PBE predicts that Sr2CrReO6 (Fm-3m) (-0.5% biaxial strain in the (001) plane) (remark: doubtful) has an average DOS within approximately ±0.2 eV of the Fermi level of 0.252 states/eV per atom, a spin polarisation in the vicinity of the Fermi level of -99.92 %, a max. atomic spin moment ms of 2.318 Bohr magnetons, a strain energy per atom of 0.706 meV/atom and a direction-averaged in-plane stress σip (positive for tension) of -1.629 GPa.
PBE predicts that monoclinic ordered Mg0.5Cd0.5CoO2 (Pm) (remark: not the ground state) has a total magnetic moment per atom of 0.76 Bohr magnetons per atom.
EAM (force field) gives orthorhombic Al1 Co2 Ni1 (Pmmm) (remark: doubtful: it relaxed to a cell whose proportions differ from the given one's by over 8%) a modulus of rigidity (Hill average) of 39.78 GPa, an isotropic Young's modulus in the Voigt–Reuss–Hill (VRH) scheme of 106.3 GPa, a Poisson's ratio (Hill) of 0.336, a longitudinal sound speed in the polycrystalline material of 4.835 km/s, a transverse elastic wave velocity in the polycrystal of 2.404 km/s and a θD from elastic constants of 348.2 K.
PBE gives monoclinic ordered Sc0.5Ga0.25Al0.25N (Cm) a mean bond length between the Ga site and its 6 nearest neighbours of 2.193 Å.